DFT results

According to r²SCAN, Ca2Ag6Al3 (R-3c) has an average QTAIM atomic volume of Ca of 14.8 Å^3, an average QTAIM atomic volume of Ag of 25.8 Å^3 and an average QTAIM atomic volume of Al of 12.4 Å^3.
According to r2SCAN+U, delafossite CuFeO2 (R-3m) has an average QTAIM atomic volume of Cu of 14.7 Å^3, an average QTAIM atomic volume of Fe of 7.6 Å^3 and an average QTAIM atomic volume of O of 11.7 Å^3.
At the r²SCAN level, rhombohedral Sc$_{2}$Zr (R32) shows an average QTAIM atomic volume of Sc of 16.6 Å^3 and an average QTAIM atomic volume of Zr of 39.4 Å^3.
At the r²SCAN level, Li6TeS2 (I4/mmm) shows an average QTAIM atomic volume of Li of 3.7 Å^3, an average QTAIM atomic volume of Te of 53.6 Å^3 and an average QTAIM atomic volume of S of 41.8 Å^3.
According to r²SCAN, Y2PdPt2 (P4/mbm) has an average QTAIM atomic volume of Y of 14.3 Å^3, an average QTAIM atomic volume of Pd of 24.3 Å^3 and an average QTAIM atomic volume of Pt of 25.4 Å^3.
At the r2SCAN+rVV10 level, MgCd5Cl12 (C2/m) shows an average QTAIM atomic volume of Mg of 5.6 Å^3, an average QTAIM atomic volume of Cd of 15.7 Å^3 and an average QTAIM atomic volume of Cl of 29.2 Å^3.
According to r2SCAN+U, monoclinic ZnNi$_{2}$O$_{3}$(O$_{2}$) (C2/m) has an average QTAIM atomic volume of Zn of 10.8 Å^3, an average QTAIM atomic volume of Ni of 9.9 Å^3 and an average QTAIM atomic volume of O of 14.1 Å^3.
At the r2SCAN+rVV10 level, Rb2ZnSnBr6 (R-3) shows an average QTAIM atomic volume of Rb of 30.2 Å^3, an average QTAIM atomic volume of Zn of 11.6 Å^3, an average QTAIM atomic volume of Sn of 22.1 Å^3 and an average QTAIM atomic volume of Br of 38.2 Å^3.
According to r²SCAN, monoclinic Y$_{5}$Ga$_{2}$ (C2/c) has an average QTAIM atomic volume of Y of 23.7 Å^3 and an average QTAIM atomic volume of Ga of 40.6 Å^3.
At the r²SCAN level, tetragonal Li$_{2}$ScHfPd$_{2}$In$_{2}$ (P$\bar{4}$m2) shows an average QTAIM atomic volume of Li of 3.4 Å^3, an average QTAIM atomic volume of Sc of 12.3 Å^3, an average QTAIM atomic volume of Hf of 16.6 Å^3, an average QTAIM atomic volume of Pd of 26.1 Å^3 and an average QTAIM atomic volume of In of 24.8 Å^3.
According to r²SCAN, tetragonal CaAg$_{12}$ (I4/mmm) has an average QTAIM atomic volume of Ca of 15.3 Å^3 and an average QTAIM atomic volume of Ag of 19.3 Å^3.
According to r²SCAN, orthorhombic MgAu$_{8}$Sn$_{2}$ (Immm) has an average QTAIM atomic volume of Mg of 5.5 Å^3, an average QTAIM atomic volume of Au of 20.9 Å^3 and an average QTAIM atomic volume of Sn of 19.8 Å^3.
At the r2SCAN+rVV10 level, orthorhombic CsGdHgTe$_{3}$ (Cmcm) shows an average QTAIM atomic volume of Cs of 38.9 Å^3, an average QTAIM atomic volume of Gd of 18.9 Å^3, an average QTAIM atomic volume of Hg of 26.7 Å^3 and an average QTAIM atomic volume of Te of 45.8 Å^3.
At the r2SCAN+rVV10 level, rhombohedral Y$_{8}$Bi$_{3}$SbTe$_{4}$ (R$\bar{3}$m) shows an average QTAIM atomic volume of Y of 17.3 Å^3, an average QTAIM atomic volume of Bi of 43.3 Å^3, an average QTAIM atomic volume of Sb of 42.3 Å^3 and an average QTAIM atomic volume of Te of 41.8 Å^3.
According to r2SCAN+rVV10, triclinic C$_{6}$H$_{4}$CuN$_{5}$ (P$\bar{1}$) has an average QTAIM atomic volume of Cu of 14.4 Å^3, an average QTAIM atomic volume of C of 9.5 Å^3, an average QTAIM atomic volume of N of 12.2 Å^3 and an average QTAIM atomic volume of H of 6.5 Å^3.
According to r2SCAN+rVV10, tetragonal ordered Ta$_{2}$Se$_{0.5}$S$_{0.5}$ (P4mm) has an average QTAIM atomic volume of Ta of 16.1 Å^3, an average QTAIM atomic volume of Se of 22.5 Å^3 and an average QTAIM atomic volume of S of 20.1 Å^3.
According to r²SCAN, rhombohedral Rb$_{2}$Sn(IO$_{3}$)$_{6}$ (R$\bar{3}$) has an average QTAIM atomic volume of Rb of 24.9 Å^3, an average QTAIM atomic volume of Sn of 9.8 Å^3, an average QTAIM atomic volume of I of 16.8 Å^3 and an average QTAIM atomic volume of O of 15.7 Å^3.
At the r²SCAN level, rhombohedral Y$_{3}$Mg$_{2}$Cu$_{7}$ (R$\bar{3}$m) shows an average QTAIM atomic volume of Y of 16.7 Å^3, an average QTAIM atomic volume of Mg of 6.3 Å^3 and an average QTAIM atomic volume of Cu of 20.3 Å^3.
At the r²SCAN level, monoclinic Sr$_{2}$Cu$_{2}$Ga$_{3}$ (C2/m) shows an average QTAIM atomic volume of Sr of 20.5 Å^3, an average QTAIM atomic volume of Cu of 18.8 Å^3 and an average QTAIM atomic volume of Ga of 22.9 Å^3.
According to r²SCAN, Na4SiO4 (P-1) has an average QTAIM atomic volume of Na of 8.7 Å^3, an average QTAIM atomic volume of Si of 2.9 Å^3 and an average QTAIM atomic volume of O of 18.9 Å^3.
According to r²SCAN, YCuAg (C2/m) has an average QTAIM atomic volume of Y of 16.3 Å^3, an average QTAIM atomic volume of Cu of 18.9 Å^3 and an average QTAIM atomic volume of Ag of 23.7 Å^3.
According to r2SCAN+rVV10, orthorhombic C$_{4}$H$_{3}$CuI$_{2}$N$_{2}$ (P2$_{1}$2$_{1}$2$_{1}$) has an average QTAIM atomic volume of Cu of 14.4 Å^3, an average QTAIM atomic volume of C of 10.2 Å^3, an average QTAIM atomic volume of N of 15.2 Å^3, an average QTAIM atomic volume of H of 6.2 Å^3 and an average QTAIM atomic volume of I of 42.9 Å^3.
According to r2SCAN+rVV10, monoclinic PbTcO$_{4}$I (C2/m) has an average QTAIM atomic volume of Pb of 23.7 Å^3, an average QTAIM atomic volume of Tc of 11.1 Å^3, an average QTAIM atomic volume of O of 17.9 Å^3 and an average QTAIM atomic volume of I of 46.6 Å^3.
At the r²SCAN level, Tl5NpO6 (C2/m) shows an average QTAIM atomic volume of Tl of 27.7 Å^3, an average QTAIM atomic volume of Np of 13.3 Å^3 and an average QTAIM atomic volume of O of 14.0 Å^3.